Computed values

Crystal	Space group	System	Theory	Mean radial displacement of the defect's first coordination shell (positive outward) [Å]	Maximum atomic displacement in the host lattice [Å]
Zr5ZnSb3	P63/mcm	neutral point defect Zr_Zn, periodic cell with 36 atoms	r²SCAN	0.113	0.162
Mn2SCl2	C2/m	neutral point defect S_Cl, periodic cell with 30 atoms	r2SCAN+rVV10	-0.112	0.152
BaAl2Ti2O8	P-3	neutral point defect v_O (3-fold site), periodic cell with 26 atoms	r²SCAN	-0.073	0.653
Mg12In3Bi	P4/mmm	neutral point defect v_Mg (site 1 of 5), periodic cell with 32 atoms	r²SCAN	-0.046	0.075